Compound & Case & Functional & Remark & Result \\
\hline
pristine Mo(110) & N atom (bonded to 2 C and Hf, and to Mo of the surface; one of 3 alike) of intact adsorbed Hf(NMe2)4, coverage 0.89 per nm² & r2SCAN+rVV10 & - & shortest bond length N-C 1.46 Å; longest bond length N-C 1.47 Å; bond length N-Hf 2.15 Å; bond length N-Mo (to the surface) 2.32 Å; height above the adsorbate-free surface's top heavy atom 2.5 Å \\
α-cristobalite SiO2(101) with 4.9 single silanols per nm² & N atom (in C7H13HfN2; bonded to 2 C and Hf; accepting an H bond from O) of the adsorbed product of the step O-Hf(C5H5)(NMe2)2* + NH3 → O-Hf(C5H5)(NH2)(NMe2)* + HNMe2 (earlier: HfCp(NMe2)3 binds at O-H and loses NMe2 as HNMe2), coverage 0.61 per nm² & r2SCAN+rVV10 & the product may have lower forms & shortest bond length N-C 1.45 Å; longest bond length N-C 1.46 Å; bond length N-Hf 2.03 Å; hydrogen-bond length from H to its acceptor (accepted from O) 2.13 Å; height above the adsorbate-free surface's top heavy atom 1.9 Å \\
monoclinic HfO₂(1̄11) hydroxylated to 2.3 bridged and 2.3 terminal OH groups/nm² & N atom (in C6H18N3Zr; bonded to 2 C and Zr) of reacted Zr(NMe2)4 (split into C6H18N3Zr (on Hf and O) and C2H7N (with H from the slab, with no bond to the surface)), coverage 0.76 per nm² & r2SCAN+rVV10 & other products may be lower & shortest bond length N-C 1.44 Å; longest bond length N-C 1.45 Å; bond length N-Zr 2.07 Å; height above the adsorbate-free surface's top heavy atom 2.9 Å \\